tetragonal PbTlSeCl (P4/mmm) by r2SCAN+rVV10 => mass density 7.23 g/cm^3, E_compound − E_competing phases 119 meV atom⁻¹, crystal binding energy relative to isolated atoms 3.19 eV per atom
orthorhombic PdCs2Se2 (Immm) by r2SCAN+rVV10 => magnetic moment 0.0 μB/atom
orthorhombic BaH2TeO2F4 (Pmn2_1) by r²SCAN => mean atomic volume 14 Å3/atom
monoclinic Hg3BrF5 (Cm) by r2SCAN with spin-orbit coupling => r2SCAN spin splitting at the valence band maximum 74 meV, Rashba spin-orbit coupling strength at the top of the valence band in r2SCAN 0.51 eV Å, single-axis spin fraction at the valence band edge in r²SCAN 99 %, r²SCAN-calculated overall uniaxial share of spin polarisation at the valence band edge 99 %, r²SCAN spin-splitting energy ΔE at the CBM 2 meV
ScAlSb2O6 (P21/c) by r2SCAN+rVV10 => mean atomic volume 12 Å3/atom
trigonal Cd2BaP2 (P-3m1) by r2SCAN+rVV10 => E_form -0.8 eV per atom
Ca2MgAl3 (R-3m) by GGA-PBEsol => electron-phonon resistivity at 300 K 13 μΩ·cm
tetragonal barium tetrafluorostannate by r2SCAN with independent particles and HSE06's gap, at long wavelengths => independent-particle birefringence Δn in the long-wavelength limit 0.064, zero-frequency IPA refractive index n(0) 1.74
tetragonal InPt2Y2 (P4/mbm) by r²SCAN => mean atomic volume 22 Å3/atom
rhombohedral Rh3Ca2Si (R-3m) by r²SCAN => E_form -0.7 eV per atom
Ca2MgP2 (P3m1) by r2SCAN+rVV10 => E_form -1.2 eV per atom
tetragonal KRbSe (P4/nmm) by r2SCAN+rVV10 => E_form -1.3 eV per atom
Li6Cu8Cd15 (R-3m) by LDA => mean atomic volume 15 Å3/atom
orthorhombic CuLa2CsSe4 (Cmcm) by HSE => calculated energy gap 1.8 eV
AlB2-type titanium diboride (P6/mmm), wavelength: 633, thickness: 10 by r²SCAN => C* (CIE L*C*h) 5, flat-surface solar absorptance 42 %, daylight transmittance at a film thickness of 10 nm 21 %, width of the hyperbolic energy window 0.00 eV, 633 nm reflectivity contrast between light polarizations 0 points
MgIn2S4 (Fd-3m) by G0W0 from r2SCAN (with r2SCAN's spin-orbit coupling added) => calculated spin-orbit-corrected G0W0 minimum direct gap 3.17 eV, calculated minimum direct gap minus fundamental gap from G0W0 with spin-orbit coupling 0.00 eV
Ba3Pb5S8 (P1) by r2SCAN+rVV10 => mean atomic volume 29 Å3/atom
hexagonal Hg6LuLi (P-6m2) by linear response in PBEsol => electron-phonon interaction constant λ 0.62
orthorhombic trisodium phosphate (Pmn2_1) by r²SCAN => calculated minimum direct band gap 4.64 eV
orthorhombic bismuth tantalate (Pnna) by HSE => E_form -2.3 eV per atom
CaCoSi (P4/nmm) by r2SCAN+rVV10 => E_form -0.5 eV per atom
orthorhombic Rh3Li (Imm2) by PBEsol with the coupling to phonons => Sommerfeld coefficient 11.37 mJ/(mol K²)
orthorhombic KBBr4 (Pnna) by r²SCAN => E_form -1.1 eV per atom
orthorhombic SnCdF4 (Aem2) by r²SCAN => E_form -2.4 eV per atom